Simulation summary

| Crystal | Space group | Case | Method | Result | expt. |
|---|---|---|---|---|---|
| tetragonal Pd₃Si | No. 82 | Ag_Pd (14-fold site), with 8.33% silver | r2SCAN | unit-cell parameter a 9.801 Å; c lattice constant 4.835 Å; average bond length at the dopant site (14 nearest neighbors) 2.848 Å; volume change per atom 1.406 % | - |
| hexagonal HfNbRh₆ | No. 187 | Au_Rh (site 2 of 2), substitution level 1/18 | r2SCAN | unit-cell parameter a 5.548 Å; c lattice constant 4.454 Å; average bond length at the dopant site (12 nearest neighbors) 2.792 Å; volume change per atom 0.871 % | - |
| tetragonal LaSc₅Al₄ | No. 123 | - | r2SCAN | unit-cell parameter a 3.375 Å; c lattice constant 18.84 Å | - |
| triclinic Sn₂Si₅Ge₇ | No. 1 | C_Ge (site 2 of 7), substitution level 1/14 | r2SCAN | unit-cell parameter a 3.984 Å; b-axis lattice constant 8.904 Å; c lattice constant 9.692 Å; average bond length at the dopant site (4 nearest neighbors) 2.119 Å; volume change per atom -4.406 % | - |
| tetragonal Zr₄CuSe₄S₄ | No. 119 | O_S, substitution level 1/8 | r2SCAN | unit-cell parameter a 7.463 Å; c lattice constant 10.58 Å; average distance from the impurity site to its closest neighbour 2.122 Å; volume change per atom 0.034 % | - |
| MgGd3O | R-3m | Mn substituting for Mg, 1 in 6 | PBEsol | unit-cell parameter a 6.779 Å; c lattice constant 8.342 Å; average bond length at the dopant site (12 nearest neighbors) 3.367 Å; volume change per atom -0.929 % | - |
| SrSi2-type BaSi₂ | - | - | r2SCAN | unit-cell parameter a 6.736 Å | a = 6.715 Å (SrSi2 type) |
| trigonal ordered Mg₀.₈₇₅Zn₀.₁₂₅ | No. 156 | - | r2SCAN | unit-cell parameter a 6.238 Å; c lattice constant 5.031 Å | - |